Simulation summary

r2SCAN meta-GGA gives an O atom (bonded to 3 In and 1 Zn at 2.10 to 2.28 Å) in amorphous In-Zn oxide (In:Zn = 5:1) (defect-free, quenched sample 7) (remark: such values missed their lab check; a learned potential made the glass) a ¹⁷O NMR quadrupolar coupling parameter C_Q of 1.40 MHz and an EFG tensor asymmetry of 0.76.

HSE06 on r2SCAN geometries gives an O atom (neighbours Ga at 1.84 Å (which has 4 O), Ga at 2.01 Å (4 O), Zn at 2.05 Å (5 O), Ga at 2.23 Å (5 O); 2.58 Å from the defect) at an O vacancy (charge +2; the missing O was bonded to 3 Ga; nearest metals Ga at 2.1 Å, Ga at 2.6 Å, Ga at 2.7 Å, Ga at 2.9 Å and Ga at 3.8 Å) in amorphous Ga-Zn oxide (Ga:Zn = 5:1) (remark: such values missed their lab check; a learned potential made the glass; includes a lasting rearrangement of the glass) a ¹⁷O NMR quadrupolar coupling parameter C_Q of 2.52 MHz and an EFG tensor asymmetry of 0.82.

LAK on r2SCAN geometries gives an O atom (bonded to 1 In, 1 Ga and 2 Zn; 3.53 Å from the defect) at an O vacancy (charge +2; the missing O was bonded to 2 Ga and 1 Zn; nearest metals Ga at 1.4 Å, Zn at 2.2 Å, Ga at 2.5 Å, Zn at 2.7 Å and Zn at 2.8 Å) in a-In–Ga–Zn–O with cation ratio In:Ga:Zn = 2:1:3 (remark: such values missed their lab check; a learned potential made the glass; includes a lasting rearrangement of the glass) a ¹⁷O NMR quadrupolar coupling parameter C_Q of 4.20 MHz.

LAK on r2SCAN geometries predicts that an O atom (neighbours Ga at 1.81 Å (which has 4 O), In at 2.08 Å (5 O), In at 2.15 Å (6 O); 2.93 Å from the defect) at an O vacancy holding one H (charge -1; as H on metal; the missing O was bonded to 1 In, 2 Ga and 1 Zn; nearest metals Zn at 2.1 Å, In at 2.2 Å, Ga at 2.2 Å, Ga at 2.8 Å and Zn at 3.1 Å) in a-In–Ga–Zn–O with cation ratio In:Ga:Zn = 1:4:1 (remark: such values missed their lab check; a learned potential made the glass; it may ionize in a larger cell; metals trap two of the electrons, and in HSE06 such forms are almost never as stable as charge +1) has a ¹⁷O NMR quadrupolar coupling parameter C_Q of 2.84 MHz and an EFG tensor asymmetry of 0.72.

LAK on r2SCAN geometries gives an O atom (bonded to 1 Ga and 2 Zn; 3.47 Å from the defect) at interstitial H (charge -1; as a hydroxyl; nearest metals Zn at 2.4 Å, Ga at 2.4 Å, In at 2.7 Å, Zn at 2.8 Å and Zn at 2.8 Å) in amorphous In-Ga-Zn oxide (In:Ga:Zn = 1:3:2) (remark: such values missed their lab check; a learned potential made the glass; metals trap two of the electrons, and in HSE06 such forms are almost never as stable as charge +1) a ¹⁷O NMR quadrupolar coupling parameter C_Q of -2.72 MHz.

HSE06 on r2SCAN geometries predicts that an O atom (bonded to 1 Ga and 2 Zn; 2.94 Å from the defect) at an O vacancy holding two H (charge 0; as two H on metals; the missing O was bonded to 1 Ga and 3 Zn; nearest metals Ga at 1.8 Å, Zn at 2.0 Å, Zn at 2.7 Å, Zn at 2.8 Å and Zn at 3.1 Å) in amorphous GaZnO_x (Ga/Zn = 1/5) (remark: such values missed their lab check; a learned potential made the glass) has a ¹⁷O NMR quadrupolar coupling parameter C_Q of 5.64 MHz.

LAK on r2SCAN geometries predicts that an O atom (neighbours Ga at 1.75 Å (which has 3 O), In at 2.15 Å (5 O), In at 2.26 Å (7 O); 2.79 Å from the defect) at an O vacancy (charge +2; the missing O was bonded to 2 Ga; nearest metals Ga at 2.2 Å, Ga at 2.7 Å, Ga at 2.9 Å, In at 3.4 Å and In at 3.5 Å) in amorphous In-Ga oxide (In:Ga = 1:2) (remark: such values missed their lab check; a learned potential made the glass) has a ¹⁷O NMR quadrupolar coupling parameter C_Q of 6.57 MHz and an EFG tensor asymmetry of 0.55.

HSE06 on r2SCAN geometries gives an O atom (bonded to 3 In and 1 Ga; 2.54 Å from the defect) at interstitial H (charge +1; as a hydroxyl; nearest metals Ga at 2.4 Å, Ga at 2.5 Å, In at 2.6 Å, In at 2.6 Å and In at 2.7 Å) in amorphous InGaO_x (In/Ga = 1/1) (remark: such values missed their lab check; a learned potential made the glass; the sign means little, as η is near 1) a ¹⁷O NMR quadrupolar coupling parameter C_Q of -2.50 MHz.

HSE06 on r2SCAN geometries predicts that an O atom (bonded to 2 In and 1 Ga; 2.94 Å from the defect) at interstitial H (charge -1; as a hydroxyl; nearest metals In at 2.5 Å, In at 2.6 Å, In at 2.7 Å, Ga at 2.8 Å and Ga at 3.1 Å) in amorphous InGaO_x (In/Ga = 2/1) (remark: such values missed their lab check; a learned potential made the glass; metals trap two of the electrons, and in HSE06 such forms are almost never as stable as charge +1; includes a lasting rearrangement of the glass; the sign means little, as η is near 1) has a ¹⁷O NMR quadrupolar coupling parameter C_Q of 4.02 MHz.

HSE06 on r2SCAN geometries predicts that an O atom (bonded to 4 In at 2.06 to 2.35 Å) (the higher in coupling of 2 such) in a-In–Ga–Zn–O with cation ratio In:Ga:Zn = 4:1:1 (defect-free, quenched sample 5) (remark: such values missed their lab check; a learned potential made the glass) has a ¹⁷O NMR quadrupolar coupling parameter C_Q of -1.75 MHz.

HSE06 on r2SCAN geometries predicts that an O atom (bonded to 3 In and 2 Zn; to 3 In and 1 Zn without the defect; 3.11 Å from the defect) at interstitial H (charge -1; as H on metal; nearest metals Zn at 1.7 Å, Zn at 1.7 Å, Zn at 2.1 Å, In at 3.4 Å and Zn at 3.5 Å) in amorphous InZnO_x (In/Zn = 1/1) (remark: such values missed their lab check; a learned potential made the glass; usually not the lowest form at this charge; includes a lasting rearrangement of the glass) has a ¹⁷O NMR quadrupolar coupling parameter C_Q of 2.23 MHz.

HSE06 on r2SCAN geometries predicts that an O atom (neighbours In at 2.06 Å (which has 5 O), In at 2.07 Å (5 O), In at 2.08 Å (6 O); 2.41 Å from the defect) at an O vacancy (charge +2; the missing O was bonded to 4 In; nearest metals In at 2.4 Å, In at 2.4 Å, In at 2.6 Å, In at 2.7 Å and Ga at 3.3 Å) in a-In–Ga–Zn–O with cation ratio In:Ga:Zn = 3:2:1 (remark: such values missed their lab check; a learned potential made the glass; includes a lasting rearrangement of the glass) has a ¹⁷O NMR quadrupolar coupling parameter C_Q of 4.53 MHz and an EFG tensor asymmetry of 0.48.

LAK on r2SCAN geometries gives an O atom (bonded to 2 In and 1 Ga; 3.51 Å from the defect) at interstitial H (charge +1; as a hydroxyl; nearest metals In at 2.7 Å, Zn at 2.9 Å, In at 3.0 Å, Zn at 3.0 Å and In at 3.0 Å) in a-In–Ga–Zn–O with cation ratio In:Ga:Zn = 2:2:1 (remark: such values missed their lab check; a learned potential made the glass; includes a lasting rearrangement of the glass) a ¹⁷O NMR quadrupolar coupling parameter C_Q of 4.73 MHz.

r2SCAN meta-GGA predicts that an O atom (bonded to 3 Ga at 1.84 to 1.93 Å) in amorphous GaZnO_x (Ga/Zn = 2/1) (defect-free, quenched sample 6) (remark: such values missed their lab check; a learned potential made the glass) has a ¹⁷O NMR quadrupolar coupling parameter C_Q of 5.56 MHz and an EFG tensor asymmetry of 0.39.

LAK on r2SCAN geometries predicts that an O atom (bonded to 1 Ga and 2 Zn; 2.93 Å from the defect) at an O vacancy holding two H (charge +2; as one H on metal and a hydroxyl; the missing O was bonded to 1 Ga and 2 Zn; nearest metals Ga at 1.7 Å, Zn at 2.1 Å, Zn at 2.1 Å, Zn at 2.9 Å and Zn at 3.8 Å) in amorphous Ga-Zn oxide (Ga:Zn = 1:1) (remark: such values missed their lab check; a learned potential made the glass) has a ¹⁷O NMR quadrupolar coupling parameter C_Q of 4.43 MHz.

HSE06 on r2SCAN geometries predicts that an O atom (bonded to 4 In; 3.98 Å from the defect) at an O vacancy with one H 2.5 Å away (charge -1; as H on metal; the missing O was bonded to 2 In and 2 Zn; the metals nearest to the vacant site are In at 1.7 Å, Zn at 1.8 Å, In at 2.1 Å, Zn at 2.3 Å and Ga at 3.4 Å) in low-density amorphous InGaZnO4 (5.24 g/cm³) (remark: such values missed their lab check; a learned potential made the glass; it may ionize in a larger cell; metals trap two of the electrons, and in HSE06 such forms are almost never as stable as charge +1) has a ¹⁷O NMR quadrupolar coupling parameter C_Q of -2.46 MHz.